## orthorhombic Ti<sub>4</sub>MoNi<sub>3</sub> in Cmmm
r²SCAN results
largest atomic moment: 0.46 μB
magnetisation: 0.00 T
size of the spin polarisation at Fermi level: 0.00 %
lead of parallel spins over the best other order: -11 meV per magnetic atom

## tetragonal MgMnRhSn in I-4m2
r²SCAN results
density: 7.53 g/cm³
cohesive energy: 3.77 eV/atom
states at Fermi level: 0.241 per eV per atom

## orthorhombic CoI<sub>2</sub>O<sub>8</sub> in Ama2
r2SCAN+U results
formation energy: -0.33 eV per atom

## monoclinic Bi<sub>5</sub>V<sub>2</sub>O<sub>12</sub> in C2
PBEsol+DMFT at 600 K, paramagnetic results
largest instantaneous local moment along one axis by DMFT: 1.64 μB
paramagnet's largest lasting local moment along one axis by DMFT: 1.00 μB
gap of the paramagnet by DMFT: 0.7 eV

## cubic MnSb<sub>2</sub> in Pa-3
r²SCAN results
volume: 24.3 Å³ per atom

## Y2HfH7 in P-3m1
r²SCAN results
bulk modulus: 108 GPa

## tetragonal LiZnCo<sub>4</sub>Mo<sub>2</sub>N<sub>8</sub> in P-42m
r²SCAN results
density: 5.58 g/cm³
energy above competing phases: 143 meV/atom
cohesive energy: 4.65 eV/atom
states at Fermi level: 0.38 per eV per atom

## triclinic Zn<sub>2</sub>V<sub>2</sub>O<sub>7</sub> in P-1
r²SCAN results
calculated band gap: 2.85 eV

## orthorhombic Cu<sub>5</sub>Se<sub>3</sub> in P2<sub>1</sub>2<sub>1</sub>2
r2SCAN+rVV10 results
volume: 16.6 Å³ per atom

## perovskite KVF3 in Pm-3m, start: r²SCAN
spin-polarised G0W0 from r2SCAN results
margin from the conduction edge up to the lowest empty d level by G0W0 from r2SCAN: 2.03 eV

## orthorhombic SrNbVO<sub>6</sub> in P2<sub>1</sub>2<sub>1</sub>2
r²SCAN results
magnetic moment: 0.00 μB per atom

## orthorhombic NiVF<sub>4</sub> in Pmna
r2SCAN+U results
remark: the magnetic order is undecided
magnetic moment: 0.17 μB per atom